Computed values

| crystal | case | method | result |
|---|---|---|---|
| second intermediate in the aqueous cleavage of the Sn-O bond of Sn(CH3)(OH)2-OSn(OH)2CH3 (a cluster model of a tin-oxo resist) by HF2⁻ | 3 further explicit waters, etchant at 1 mol/L, a path on which the metal first binds the new group; at this point: with the bond whole and a new group other than water on the metal | ωB97M-V/SMD//B3LYP-D4 | WBI of the Sn–O bond to the leaving group 0.33; q_IAO(leaving O) -0.86 e |
| first transition state in the aqueous cleavage of the Sn-O bond of Sn(OH)3-OIn(OH)2(H2O) (a cluster model of an oxide of In, Ga, Zn or Sn, such as IGZO or ITO) by oxalic acid | 3 further explicit waters, etchant at 1 mol/L, a path on which the metal first binds the new group; at this point: Sn-O forms | ωB97M-V/SMD//B3LYP-D4 | WBI(Sn–O, forming) 0.06 |